Within SevenNet-l3i5 (machine-learned potential), NbCr6Mo (P4/mmm, no. 123) is found to have a bulk modulus of 251 GPa. Hf4GaSe8 (F-43m, no. 216) was studied in DFT (PBEsol), where its bulk modulus equals 59 GPa.